Computed values

Calculations on BaPtSn3 (space group I4mm) with mBEEF yield a calculated band gap E_g of 0.00 eV.
With PET-OMat-S (machine-learned potential), we obtain for AlCa₄As (space group P4/mmm, #123) (remark: without LO-TO splitting) a highest optical phonon frequency at Γ of 223 1/cm.
With r2SCAN+D3(BJ), we obtain for AsPO2F6 (space group P-1) an E_f of -2.37 eV per atom.
Calculations on ZnCdAt4 (space group P2221) with GGA-PBEsol yield an E_f of -0.57 eV per atom.